DFT results

According to CHGNet 0.3.0 (machine-learned potential), ordered Mg0.5Zn0.5O [No. 156] ((10-10) in-plane biaxial strain of -1%) has an E(ε) − E(0) of 1.703 meV atom⁻¹ and an average in-plane stress (tensile positive) of -2.756 GPa. At the rev-vdW-DF2 level, Ge2SbAsTe5 [No. 156] ((0001) in-plane biaxial strain of +1%) shows an E(ε) − E(0) of 1.429 meV atom⁻¹ and an average in-plane stress (tensile positive) of 0.802 GPa. At the PET-MAD-S 1.6 (machine-learned potential) level, a sheet of germanium telluride (GeTe) (both in-plane lattice constants changed by -1%) shows an E(ε) − E(0) of 1.273 meV atom⁻¹ and a mean in-plane 2D stress (positive = tensile) of -0.434 N/m. According to r2SCAN0, ordered Ge0.5Si0.5O2 [No. 65] (+2% axial strain in the [010] direction) (remark: doubtful: it includes the strain energy of another functional's geometry) has an E(ε) − E(0) of 11.80 meV atom⁻¹. At the DFT-PBE level, Pd6GeSi2 [P-6] (+1.5% biaxial strain in the (0001) plane) shows an E(ε) − E(0) of 2.300 meV atom⁻¹ and an average in-plane stress (tensile positive) of 1.520 GPa. According to PET-OMat-S (machine-learned potential), NbMo5N6 [C2/m] (+3% uniaxial strain along [001], other dimensions held) has an E(ε) − E(0) of 18.79 meV atom⁻¹ and a tension-positive uniaxial stress of 18.92 GPa. According to PET-OMat-S (machine-learned potential), monoclinic HfO2 [P21/c] (+3.6% shear strain between [100] and [010]) has an E(ε) − E(0) of 6.103 meV atom⁻¹ and a shear stress component of 4.653 GPa. According to DFT (r2SCAN), V2HfTa2C5 [No. 71] ((010) in-plane biaxial strain of +1.6%) has an E(ε) − E(0) of 11.23 meV atom⁻¹ and an average in-plane stress (tensile positive) of 10.26 GPa. At the DFT-PBE level, Cu2InGaO4 [No. 164] ((10-10) in-plane biaxial strain of +1%) shows an E(ε) − E(0) of 2.032 meV atom⁻¹ and an average in-plane stress (tensile positive) of 2.674 GPa. At the EAM (force field) level, Fe4Co5Ni [No. 123] (+1.5% axial strain in the [100] direction) shows an E(ε) − E(0) of 0.414 meV atom⁻¹ and a tension-positive uniaxial stress of 0.784 GPa. At the GFN1-xTB (tight binding) level, Al4P3As [R3m] (-2% uniaxial strain along [1-100]) shows an E(ε) − E(0) of 2.583 meV atom⁻¹ and a tension-positive uniaxial stress of -1.916 GPa. At the SevenNet-0 (machine-learned potential) level, rutile vanadium dioxide [No. 136] ((001)-plane biaxial strain: +2.4%, cell clamped out of plane) shows an E(ε) − E(0) of 10.21 meV atom⁻¹ and an average in-plane stress (tensile positive) of 5.527 GPa. According to CHGNet 0.3.0 (machine-learned potential), Fe6SnAs [No. 187] ((0001) in-plane biaxial strain of -2%) has an E(ε) − E(0) of 4.507 meV atom⁻¹ and an average in-plane stress (tensile positive) of -2.896 GPa. At the DFT-PBEsol level, ordered W0.75Mo0.25 [No. 10] (+0.75% axial strain in the [100] direction) (remark: doubtful) shows an E(ε) − E(0) of 0.888 meV atom⁻¹. According to PET-OMat-S (machine-learned potential), Mn2STe [R-3m] (-1.2% uniaxial strain along [0001]) has an E(ε) − E(0) of 0.971 meV atom⁻¹ and a tension-positive uniaxial stress of -1.253 GPa. At the DFT-PBEsol level, YScAlN3 [No. 156] ((10-10)-plane biaxial strain: -2.4%, cell clamped out of plane) shows an E(ε) − E(0) of 21.93 meV atom⁻¹ and an average in-plane stress (tensile positive) of -13.44 GPa. At the DFT-PBEsol level, lithium hydride (LiH) [No. 225] (strained +3.6% in shear between [110] and [001]) shows an E(ε) − E(0) of 1.548 meV atom⁻¹ and a shear stress component of 1.755 GPa. At the PET-OMat-S (machine-learned potential) level, Fe3Co2 [No. 69] ((001) in-plane biaxial strain of +1.5%) shows an E(ε) − E(0) of 4.649 meV atom⁻¹ and an average in-plane stress (tensile positive) of 4.251 GPa. At the GFN1-xTB (tight binding) level, tsumoite (bismuth monotelluride) ((0001) in-plane biaxial strain of -0.8%) shows an E(ε) − E(0) of 0.610 meV atom⁻¹ and an average in-plane stress (tensile positive) of -0.411 GPa. According to MACE-MPA-0 (machine-learned potential), LaMn2Ge2 [No. 139] ((001)-plane biaxial strain: -4.5%, cell clamped out of plane) has an E(ε) − E(0) of 42.45 meV atom⁻¹ and an average in-plane stress (tensile positive) of -9.280 GPa. According to PET-MAD-S 1.6 (machine-learned potential), ScRh6C2Se2 [Pm] (+3% biaxial strain in the (010) plane, other dimensions held) has an E(ε) − E(0) of 17.28 meV atom⁻¹ and an average in-plane stress (tensile positive) of 5.698 GPa. According to PET-OMat-S+D3(BJ) (machine-learned potential), ordered W0.75Mo0.25S2 [No. 25] ((010)-plane biaxial strain: -1.5%, cell clamped out of plane) has an E(ε) − E(0) of 6.888 meV atom⁻¹ and an average in-plane stress (tensile positive) of -4.322 GPa. At the rigid-ion Morse (force field) level, rutile tin dioxide ((001) in-plane biaxial strain of +3%) shows an E(ε) − E(0) of 25.75 meV atom⁻¹ and an average in-plane stress (tensile positive) of 10.94 GPa. According to PET-OMat-S (machine-learned potential), CdCu3O4 [No. 6] ((001) in-plane biaxial strain of +3.6%) has an E(ε) − E(0) of 10.41 meV atom⁻¹ and an average in-plane stress (tensile positive) of 3.708 GPa. According to DFT-PBE, In3Ga5N4As4 [P3m1] (+0.75% uniaxial strain along [1-100]) has an E(ε) − E(0) of 0.274 meV atom⁻¹ and a tension-positive uniaxial stress of 0.627 GPa. According to DFT-PBE, cubic BaTiO3 [Pm-3m] (+3.38% shear strain between [001] and [110]) has an E(ε) − E(0) of 5.547 meV atom⁻¹ and a shear stress component of 4.058 GPa. According to MACE-MPA-0 (machine-learned potential), lithium zinc antimonide (LiZnSb) [No. 129] ((100) in-plane biaxial strain of +1%) has an E(ε) − E(0) of 0.618 meV atom⁻¹ and an average in-plane stress (tensile positive) of 0.468 GPa. At the MACE-MPA-0 (machine-learned potential) level, Co3NiSi8 [No. 65] ((001)-plane biaxial strain: -4.5%, cell clamped out of plane) shows an E(ε) − E(0) of 84.09 meV atom⁻¹ and an average in-plane stress (tensile positive) of -24.84 GPa. According to RPBE, ZrSn3C4 [P-43m] (+1.5% uniaxial strain along [001]) (remark: doubtful: it includes the strain energy of another functional's geometry) has an E(ε) − E(0) of -1.283 meV atom⁻¹. According to CHGNet 0.3.0 (machine-learned potential), a sheet of antimony(III) telluride (Sb2Te3) (both in-plane lattice constants changed by -3%) has an E(ε) − E(0) of 4.332 meV atom⁻¹ and a mean in-plane 2D stress (positive = tensile) of -0.828 N/m. At the PET-MAD-S 1.6 (machine-learned potential) level, Sn2GeSe3 [No. 164] (strained +1.5% in shear between [11-20] and [0001]) shows an E(ε) − E(0) of 0.833 meV atom⁻¹ and a shear stress component of 0.672 GPa. According to DFT (LDA), Ag2ZnGeS4 [No. 82] ((001) in-plane biaxial strain of -0.75%) has an E(ε) − E(0) of 0.593 meV atom⁻¹ and an average in-plane stress (tensile positive) of -0.547 GPa.